Computed values

crystal & method & spacing [Å] \\
\hline
Mo(110) on Sc$_{2}$O$_{3}$(110) & r²SCAN+rVV10 & 1.78 \\
Pt(111) on NiSi(011) & r²SCAN+rVV10 & 1.74 \\
Re(0001) on CaCO3(10−14) (calcite structure) & r²SCAN+rVV10 & 2.34 \\
Ru(0001) on TaSi2(10−11) (C40 structure) & r²SCAN+rVV10 & 1.72 \\
Be(0001) on RuSi(110) & r²SCAN+rVV10 & 1.93 \\
CuAu(101) on Ta$_{2}$O$_{5}$(110) & r²SCAN+rVV10 & 2.18 \\
Cu(111) on LaInO$_{3}$(100) & r²SCAN+rVV10 & 1.78 \\
TiAl(101) on Ta-ended ε-TaN-type TaN(0001) & r²SCAN+rVV10 & 2.22 \\